At the r2SCAN+rVV10 level, the reaction Ru(dmpd)* + H2 → RuH* + Hdmpd on amorphous HfO2 with 6.7 OH per nm², carrying the product of O-H* + Ru(dmpd)2 → O-Ru(dmpd)* + Hdmpd (1.19 nm² cell) (remark: not checked against measurements; a structure isn't fully relaxed; one patch of a glass that a learned potential made; the precursor's own reaction is doubtful; the reference surface relaxed to a lower form) shows an energy of the separated products relative to the separated reactants of 3.37 eV and an energy required to desorb the gaseous product of 3.59 eV.